Calculated properties

1. Al(NMe2)3 adsorbed on amorphous Al2O3 with 7.2 OH per nm², coverage 0.90 per nm², intact: RPBE-D3//r2SCAN+rVV10 (remark: not checked against measurements; one small patch, and a learned potential made the glass; counts from the monomer, though the vapour can be largely dimers; the surface is metastable, as it has a lower form; at best metastable, as a reacted form is lower in r2SCAN+rVV10; a bond of the surface opens) adsorption energy (negative if bound) -2.15 eV